First-principles data

Task: estimate the DFT-HSE06 result for Si substituting for In (site 2 of 3) in In3Al2PSb4 (Cm) (1 in 9) (remark: doubtful: it includes the strain energy of another functional's geometry).
Answer: substitution energy E_sub 1.6 eV

Task: estimate the DFT-r2SCAN result for Se substituting for As in Sc2AsSb (P4/mmm) (1 in 8).
Answer: substitution energy E_sub -1.0 eV

Task: estimate the r²SCAN+rVV10 result for tetragonal NiAl5(110) surface (P4/mmm) (3.9 Å film) (remark: doubtful).
Answer: D(E) averaged from about 0.2 eV below to about 0.2 eV above EF 0.403 states/eV per atom

Q: What does DFT-HSE06 give for the (100) surface of TaNb2Ge2 (P4/mbm) (6.8 Å film) (remark: doubtful: it includes the strain energy of another functional's geometry)?
A: The γ_surf is 2.4 J/m2.

Task: estimate the DFT-PBEsol result for hexagonal Sc2Co12P7 (P-6) (remark: doubtful: the average over energy may be far from the value at the Fermi level itself, and can even change the other way).
Answer: D(E) averaged from about 0.4 eV below to about 0.4 eV above EF 0.692 states/eV per atom and degree of spin polarisation around EF -6.69 %

Q: What does DFT (LDA) give for neutral V_{Zn} (site 1 of 5) in tetragonal Sr2Zn7In (P-4m2) (30-atom cell, from the pure elements) (remark: doubtful: it includes the strain energy of another functional's geometry)?
A: The formation enthalpy is 1.2 eV.

Task: estimate the v2-sregTM result for cubic Zr3Sn(111) surface (Pm-3m) (7.6 Å film).
Answer: D(E) averaged from about 0.2 eV below to about 0.2 eV above EF 1.446 states/eV per atom

Task: estimate the DFT-r2SCAN result for Pb6SSe3Te2 (C2/m).
Answer: a-axis lattice constant 7.674 angstrom, unit-cell edge length b 13.32 angstrom, unit-cell edge length c 7.675 angstrom and β (conventional cell) 109.6 deg

Q: What does DFT-PBEsol give for monoclinic TlSbF6 (C2/m)?
A: The harmonic mean of the directional hole effective masses is 2.087 m_e.

Q: What does rVV10 give for ZrTi2Se6 (C2/m)?
A: The softest optical mode frequency at q = 0 (negative if unstable) is -47.77 cm-1.

Task: estimate the DFT-HSE06 result for LiTaCoAl (F-43m).
Answer: calculated bandgap 1.4 eV

Task: estimate the DFT-PBEsol result for monoclinic Be2HgZnSe4(010) surface (Cm) (5.8 Å film).
Answer: calculated bandgap 1.8 eV

Task: estimate the DFT-r2SCAN result for B_{Si} (site 2 of 5) in monoclinic SnSi4 (Cm) (1 in 24) (remark: doubtful).
Answer: substitution energy E_sub 0.7 eV

Q: What does HSE12 give for orthorhombic Ni2B(001) surface (Pnma) (12.5 Å film)?
A: The E_vac − EF is 4.9 eV.

Task: estimate the r²SCAN+rVV10 result for tetragonal VNi14Ga (P4/mmm) (remark: doubtful).
Answer: D(E) averaged from about 0.4 eV below to about 0.4 eV above EF 0.996 states/eV per atom, degree of spin polarisation around EF -64.17 % and highest spin magnetic moment among all atomic sites 0.951 μB

Task: estimate the vdW-DF3-opt2 result for S_{Se} in tetragonal PbSe2 (I4/mcm) (1 in 16).
Answer: substitution energy E_sub -0.1 eV